{"compound": "bare W(110) slab", "system": "one impact of a neutral 35 eV Ar atom, incident along the normal, on a line that passes 0.87 Å from W at the top and 0.84 Å from W 2.1 Å below the top, slab at 0 K, at the moment of the greatest force on the projectile", "method": "r²SCAN molecular dynamics", "remark": "one trajectory, not a mean", "total force on the impinging particle [eV/Å]": 75.0, "instantaneous distance of the projectile from the nearest tungsten atom [Å]": 1.52, "instantaneous penetration depth of the projectile from the topmost host atom (negative above it) [Å]": -1.12, "kinetic energy carried by the projectile [eV]": 10.61}
{"compound": "graphite(0001)", "system": "one impact of a neutral 36 eV Ar atom, incident along the normal, aimed at a point 0.1 Å from the middle of the widest gap between the top atoms, on a line that passes 1.32 Å from C at the top and 1.36 Å from C at the top, slab at 0 K, at the moment of the greatest force on the projectile", "method": "r²SCAN molecular dynamics", "remark": "one trajectory, not a mean", "total force on the impinging particle [eV/Å]": 33.2, "instantaneous distance of the projectile from the nearest carbon atom [Å]": 1.82, "instantaneous penetration depth of the projectile from the topmost host atom (negative above it) [Å]": -0.99, "kinetic energy carried by the projectile [eV]": 11.39}
{"compound": "bare m-HfO2(-111) surface", "system": "one impact of a neutral 25 eV Ar atom, incident along the normal, aimed at a point 0.1 Å from the middle of the widest gap between the top atoms, on a line that passes 0.30 Å from O 2.0 Å below the top and 1.78 Å from Hf 1.5 Å below the top, slab at 0 K, at the moment of the greatest force on the projectile", "method": "r²SCAN molecular dynamics", "remark": "one trajectory, not a mean", "total force on the impinging particle [eV/Å]": 25.3, "instantaneous distance of the projectile from the nearest oxygen atom [Å]": 1.69, "instantaneous penetration depth of the projectile from the topmost host atom (negative above it) [Å]": 0.64, "kinetic energy carried by the projectile [eV]": 6.98}
{"compound": "bare Pt(111) slab", "system": "one impact of a neutral 6.8 eV Xe atom, target at 0 K, bombarded at 30° to the normal, line of incidence 1.73 and 1.21 Å from two Pt atoms in the top surface plane, when the incident particle experiences the largest force", "method": "r²SCAN molecular dynamics", "remark": "one trajectory, not a mean", "total force on the impinging particle [eV/Å]": 11.3, "instantaneous distance of the projectile from the nearest platinum atom [Å]": 2.22, "instantaneous penetration depth of the projectile from the topmost host atom (negative above it) [Å]": -1.64, "kinetic energy carried by the projectile [eV]": 1.80}
{"compound": "bare Cu(111)", "system": "one impact of a neutral 5 eV O atom, incident along the normal, aimed at a point 0.1 Å from the highest Cu atom, on a line that passes 0.10 Å from Cu at the top and 1.36 Å from Cu 2.1 Å below the top, slab at 0 K, at the moment of the greatest force on the projectile", "method": "r²SCAN molecular dynamics", "remark": "one trajectory, not a mean", "total force on the impinging particle [eV/Å]": 43.8, "instantaneous distance of the projectile from the nearest copper atom [Å]": 1.26, "instantaneous penetration depth of the projectile from the topmost host atom (negative above it) [Å]": -1.27}
{"compound": "rearranged form of amorphous Si3N4 with NH2 and NH", "system": "one impact of a neutral 15 eV Ar atom, incident along the normal, aimed at a point 0.1 Å from the middle of the widest gap between the top atoms, on a line that passes 1.87 Å from H 2.1 Å below the top and 0.54 Å from N 3.1 Å below the top, slab at 0 K, at the moment of the greatest force on the projectile", "method": "r²SCAN molecular dynamics", "remark": "one trajectory, not a mean; a learned potential made the glass", "total force on the impinging particle [eV/Å]": 14.8, "instantaneous distance of the projectile from the nearest nitrogen atom [Å]": 1.88, "instantaneous penetration depth of the projectile from the topmost host atom (negative above it) [Å]": 1.65}
{"compound": "bare Si(100), with buckled dimers (p(2×2))", "system": "one impact of a neutral 5 eV H atom, incident along the normal, on a line that passes 1.79 Å from Si at the top and 0.84 Å from Si 1.4 Å below the top, slab at 0 K, at the moment of the greatest force on the projectile", "method": "r²SCAN molecular dynamics", "remark": "one trajectory, not a mean", "total force on the impinging particle [eV/Å]": 25.9, "instantaneous distance of the projectile from the nearest silicon atom [Å]": 1.02}
{"compound": "rearranged form of amorphous SiO2 with F", "system": "one impact of a neutral 35 eV Ar atom, incident along the normal, aimed at a point 0.1 Å from the middle of the widest gap between the top atoms, on a line that passes 1.84 Å from F 0.5 Å below the top and 1.56 Å from O 1.2 Å below the top, slab at 0 K, at the moment of the greatest force on the projectile", "method": "r²SCAN molecular dynamics", "remark": "one trajectory, not a mean; a learned potential made the glass", "total force on the impinging particle [eV/Å]": 26.0, "instantaneous distance of the projectile from the nearest oxygen atom [Å]": 1.63, "instantaneous penetration depth of the projectile from the topmost host atom (negative above it) [Å]": 3.02}